{"formula": "rhombohedral Nb3Mo3PtAl", "sg": "R3, rhombohedral", "case": "Zn at the Al position (Zn_Al), 1 in 4", "xc": "r2SCAN", "D(E) averaged from about 0.4 eV below to about 0.4 eV above E_F [states/eV per atom]": 1.016}
{"formula": "Ta2NbW5", "sg": "Pmm2", "xc": "SOGGA", "D(E) averaged from about 0.4 eV below to about 0.4 eV above E_F [states/eV per atom]": 0.796}
{"formula": "cubic TiMn2Sb", "sg": "Fm-3m, cubic", "case": "Pb at the Sb position (Pb_Sb), 1 in 8", "xc": "PBEsol", "D(E) averaged from about 0.4 eV below to about 0.4 eV above E_F [states/eV per atom]": 0.822, "spin polarization near the Fermi level [%]": -54.41, "total spin moment m_s of the cell [Bohr magnetons]": 8.505, "largest local magnetic moment (spin contribution) [Bohr magnetons]": 0.731}
{"formula": "cubic chromium metal", "sg": "Pm-3n, cubic", "case": "Mg substitutional (Mg_Cr) (14-fold site), 1 in 32", "xc": "r2SCAN+rVV10", "D(E) averaged from about 0.4 eV below to about 0.4 eV above E_F [states/eV per atom]": 0.738}
{"formula": "hexagonal Rh3Pt", "sg": "P6_3/mmc, hexagonal", "case": "neutral missing Rh atom (v_Rh), 24-atom cell", "xc": "r2SCAN+SOC", "D(E) averaged from about 0.4 eV below to about 0.4 eV above E_F [states/eV per atom]": 1.649}
{"formula": "tetragonal Ti4O5", "sg": "I4/m, tetragonal", "case": "Pb at the Ti position (Pb_Ti), 1 in 16", "xc": "rMS-RPBEl", "D(E) averaged from about 0.4 eV below to about 0.4 eV above E_F [states/eV per atom]": 0.440}
{"formula": "orthorhombic Ta4Re3Ir", "sg": "Pmmm, orthorhombic", "xc": "LDA", "D(E) averaged from about 0.4 eV below to about 0.4 eV above E_F [states/eV per atom]": 0.628}
{"formula": "tetragonal NiAu2In", "sg": "P4/mmm, tetragonal", "case": "Pt at the Au position (Pt_Au), 1 in 16", "xc": "PBEsol", "D(E) averaged from about 0.4 eV below to about 0.4 eV above E_F [states/eV per atom]": 0.460}
{"formula": "Ti4MoSi3", "sg": "Cmmm", "case": "neutral H interstitial, 32-atom cell", "xc": "optPBE-vdW", "D(E) averaged from about 0.4 eV below to about 0.4 eV above E_F [states/eV per atom]": 0.764}
{"formula": "NbCo4Ag", "sg": "F-43m", "case": "neutral Ag vacancy, 24-atom cell", "xc": "HISS", "D(E) averaged from about 0.4 eV below to about 0.4 eV above E_F [states/eV per atom]": 0.375, "spin polarization near the Fermi level [%]": -12.01, "total spin moment m_s of the cell [Bohr magnetons]": 19.54, "largest local magnetic moment (spin contribution) [Bohr magnetons]": 1.986}
{"formula": "orthorhombic Pd7Ag5", "sg": "Pmm2, orthorhombic", "case": "neutral missing Ag atom (v_Ag) (next to 6 Ag and 6 Pd), 36-atom cell", "xc": "PBEsol", "D(E) averaged from about 0.4 eV below to about 0.4 eV above E_F [states/eV per atom]": 0.884}
{"formula": "hexagonal Ti3Se4", "sg": "P6_3/m, hexagonal", "case": "Ga at the Ti position (Ga_Ti), 5.56% Ga", "xc": "HSE06", "D(E) averaged from about 0.4 eV below to about 0.4 eV above E_F [states/eV per atom]": 0.362}
{"formula": "tetragonal VIr", "case": "Pd at the vanadium position (Pd_V), 1 in 16", "xc": "optB88-vdW", "D(E) averaged from about 0.4 eV below to about 0.4 eV above E_F [states/eV per atom]": 1.032, "spin polarization near the Fermi level [%]": -1.31, "total spin moment m_s of the cell [Bohr magnetons]": 1.83, "largest local magnetic moment (spin contribution) [Bohr magnetons]": 0.649}
{"formula": "monoclinic Ca6Mg5Al", "sg": "C2/m, monoclinic", "case": "Zn at the Mg position (Zn_Mg) (site 1 of 3), 1 in 10", "xc": "r2SCAN", "D(E) averaged from about 0.4 eV below to about 0.4 eV above E_F [states/eV per atom]": 0.672}
{"formula": "Pt2Si3", "sg": "P63/mmc", "xc": "MS2", "D(E) averaged from about 0.4 eV below to about 0.4 eV above E_F [states/eV per atom]": 0.273}
{"formula": "tetragonal CaAu6Si2", "sg": "P4/mmm, tetragonal", "case": "Pt at the Au position (Pt_Au) (14-fold site), 1 in 24", "xc": "v2-sregTM", "D(E) averaged from about 0.4 eV below to about 0.4 eV above E_F [states/eV per atom]": 0.280}